Calculated properties

We ran r²SCAN on La3S5 [P63/mcm] and found that its number of electrons in occupied 5d states per La atom is 1.7, its number of electrons in occupied 4f states per La atom is 0.2, its occupied La 4f band center relative to the Fermi level is -2.17 eV, its number of electrons in occupied 3p states per S atom is 4.6 and its occupied S 3p band center relative to the Fermi level is -2.72 eV.
We ran r²SCAN on Sc5Se4Si [I4/m] and found that its number of electrons in occupied 3d states per Sc atom is 1.9, its occupied Sc 3d band center relative to the Fermi level is -3.16 eV, its number of electrons in occupied 3p states per Si atom is 3.4, its occupied Si 3p band center relative to the Fermi level is -2.41 eV, its number of electrons in occupied 4p states per Se atom is 4.8 and its occupied Se 4p band center relative to the Fermi level is -5.00 eV.
We ran r²SCAN on Sc2Pd6Ga [R-3m] and found that its number of electrons in occupied 4p states per Ga atom is 2.3 and its occupied Ga 4p band center relative to the Fermi level is -3.66 eV.
When Co8Fe [I4/mmm] is calculated with r²SCAN, the number of electrons in occupied 3d states per Fe atom is 6.7, the occupied Fe 3d band center relative to the Fermi level is -3.07 eV, the number of electrons in occupied 3d states per Co atom is 7.8 and the occupied Co 3d band center relative to the Fermi level is -2.89 eV.
When AuCa2Sr3 [Immm] is calculated with r²SCAN, the number of electrons in occupied 5d states per Au atom is 9.9 and the occupied Au 5d band center relative to the Fermi level is -5.06 eV.
When potassium selenate tellurate [C2/c] is calculated with r²SCAN, the number of electrons in occupied 5p states per Te atom is 1.4, the DOS-weighted average of E − E_VBM over occupied Te 5p states is -5.66 eV, the number of electrons in occupied 4p states per Se atom is 1.4, the DOS-weighted average of E − E_VBM over occupied Se 4p states is -4.72 eV, the number of electrons in occupied 2p states per O atom is 5.0 and the DOS-weighted average of E − E_VBM over occupied O 2p states is -2.13 eV.
When F9K5Pu [Cmc21] is calculated with r²SCAN+U, the number of electrons in occupied 2p states per F atom is 5.7 and the DOS-weighted average of E − E_VBM over occupied F 2p states is -2.01 eV.
We ran r²SCAN on AlLa4 [I4/m] and found that its number of electrons in occupied 5d states per La atom is 2.3, its occupied La 5d band center relative to the Fermi level is -1.09 eV, its number of electrons in occupied 4f states per La atom is 0.1, its occupied La 4f band center relative to the Fermi level is -0.73 eV, its number of electrons in occupied 3p states per Al atom is 2.0 and its occupied Al 3p band center relative to the Fermi level is -1.38 eV.
We ran r²SCAN on CNb3Ni [Cmcm] and found that its number of electrons in occupied 4d states per Nb atom is 4.1, its occupied Nb 4d band center relative to the Fermi level is -2.70 eV, its number of electrons in occupied 3d states per Ni atom is 8.7, its occupied Ni 3d band center relative to the Fermi level is -2.51 eV, its number of electrons in occupied 2p states per C atom is 3.2 and its occupied C 2p band center relative to the Fermi level is -4.29 eV.
We ran r²SCAN on MoTaW2 [Immm] and found that its number of electrons in occupied 5d states per Ta atom is 3.9, its occupied Ta 5d band center relative to the Fermi level is -2.54 eV, its number of electrons in occupied 5d states per W atom is 4.9, its occupied W 5d band center relative to the Fermi level is -2.69 eV, its number of electrons in occupied 4d states per Mo atom is 5.3 and its occupied Mo 4d band center relative to the Fermi level is -2.58 eV.
When LuPb3 [Pm-3m] is calculated with r²SCAN, the number of electrons in occupied 6p states per Pb atom is 2.4 and the occupied Pb 6p band center relative to the Fermi level is -2.94 eV.
We ran r²SCAN on La2Pd2Pt4Si [I4/mmm] and found that its number of electrons in occupied 5d states per Pt atom is 9.0, its occupied Pt 5d band center relative to the Fermi level is -3.55 eV, its number of electrons in occupied 3p states per Si atom is 2.9 and its occupied Si 3p band center relative to the Fermi level is -4.53 eV.